DFT results

formula; symmetry; system; theory; remark; calculated bandgap [eV]; observed
Ag2CuPS4; I-4; (100) surface plane, film thickness 5.5 Å; HSE; -; 2.9; -
Y2NO; R-3m; -; HISS; -; 0.0; -
Zr3NiO; Cmcm; -; HSE; -; 0.0; -
BaSc2S3; P-3m1; (11-20) surface plane, film thickness 3.8 Å; r²SCAN; -; 0.0; -
Mg2La3Ag; P4/mmm; -; HSE; -; 0.0; -
BaSrZn6In; P3m1; -; HSE; -; 0.0; -
AgF; P6_3/mmc; (10-10) surface plane, film thickness 5.3 Å; DFT-LDA; doubtful: the cell's symmetry or starting geometry may have kept it from a lower structure; 0.0; bulk AgF (phase not stated): band gap = 2.8 eV (single crystal, indirect)
Y2ScAu2; P4/mbm; -; HSE; -; 0.0; -
RuPtAl4; R-3m; (11-20) surface plane, film thickness 4.1 Å; AM05; -; 0.0; -
CsKAgSb; Ama2; (110) surface plane, film thickness 10.2 Å; HISS; -; 1.1; -
Cd2CuP2O8; P-1; (001) surface, 6.5 Å film; rVV10+U+SOC; -; 2.1; -
CaCuAl; I4/mmm; (100) surface, 8.6 Å film; r²SCAN; -; 0.0; -